Calculated properties

compound; space group; system; method; remark; result
Y2Co3Ge; P63/mmc; (10-10)-oriented surface, 13.4 Å thick; r2SCAN; -; magnetic moment 0.61 μB per atom
Ca2VO4; Pbam; (010)-oriented surface, 4.6 Å thick; HSE06; -; E_vac − E_CBM 1.13 eV
Sr2InGa3S8; P222; -; DD-r2SCANH; -; "optical absorption threshold at 10 per micron 5.067 eV; optical reflectivity at a wavelength of 589 nm 14.33 %; n(589 nm) 2.218; k (589 nm) 0.000; n(193 nm) 2.850; k (193 nm) 1.139"
MgLaRhSi2; I-4m2; (100)-oriented surface, 8.2 Å thick; r2SCAN; -; "mean nearest-neighbour (NN) spacing 2.563 angstrom; separation of the film's two opposite outermost atomic planes 6.417 angstrom; shortest interatomic distance 2.379 angstrom"
SrCaAg; C2/m; (110) surface, 4.0 Å film; HSE06; -; calculated band gap 0.00 eV
Ti4GeSi; P4/mcc; (101)-oriented surface, 3.9 Å thick; PBEsol; -; WF 3.90 eV
MgZn3Te4; -; thin (11-20)-oriented layer, thickness ≈ 11 Å; PBEsol; -; E_vac − E_CBM 3.38 eV
KLiS; P4/nmm; (100)-oriented surface, 8.5 Å thick; HISS; -; ionization potential (IP) 4.81 eV
FeNi5; Cmmm; -; r2SCAN; -; magnetic moment 1.08 μB per atom
SrLaCu2Sb2; P-3m1; K-on-La substitution, substituted fraction x = 1/4; r2SCAN; -; energy of substitution 1.91 eV
TaCo4Ga3; I4/mmm; -; HSE06; -; "DOS within ~0.2 eV of EF 0.288 states/eV per atom; spin polarization ratio near the Fermi energy -34.10 %; maximum atom-resolved spin moment 1.142 μ_B"
Sr2CN2ClBr; Cm; S-on-Cl substitution, substituted fraction x = 1/6; PBEsol; -; total magnetization of the cell 1 μ_B
RbCaCO3F; P-6m2; -; HSE06; -; calculated Eg^dir 6.080 eV
K2SrNiN6O12; Fm-3; -; HSE06; -; "calculated max. energy gap near EF 3.671 eV; calculated E_LUMO − E_HOMO 3.671 eV; maximum atom-resolved spin moment 1.584 μ_B"
CdSn7O8; Pmm2; -; rVV10; -; lowest zone-centre optic mode frequency (negative when imaginary) 31.49 1/cm
La6Sn2NO; Fm-3m; As substituting for N, 1 in 4; PET-OMAD-S (machine-learned potential); -; energy of substitution 2.23 eV
HfNb11; C2/m; neutral Nb vacancy (site 5 of 5), simulation box of 36 atoms; PBEsol; -; DOS within ~0.4 eV of EF 1.365 states/eV per atom
Rh2Ni; P-3m1; (10-10) surface, 6.8 Å film; HSE06; -; calculated band gap 0.00 eV
Au4In2SnSb; Pmm2; -; HSE06; -; calculated band gap 0.00 eV
KMnVF6; P312; (11-20)-oriented surface, 10.9 Å thick; PBEsol; -; surface energy γ 0.48 J m⁻²
MgYCu; P-62m; Lu-on-Y substitution, Lu doping level: 16.7%; r2SCAN+SOC; -; DOS within ~0.4 eV of EF 0.763 states/eV per atom
InAlAsSb; P3m1; -; PBE0; -; atomic volume 28.7 Å³ per atom
Sr2RuAlO6; Fm-3m; neutral Sr vacancy, simulation box of 40 atoms; LDA; not the ground state; "total magnetization of the cell 4.086 μ_B; maximum atom-resolved spin moment 0.605 μ_B"
Sc4CdGa11; P4/mmm; middle dopant–dopant configuration; r2SCAN; -; "unit-cell parameter a 8.215 angstrom; c-axis lattice parameter 8.169 angstrom; shortest Cd–Cd distance 4.084 angstrom"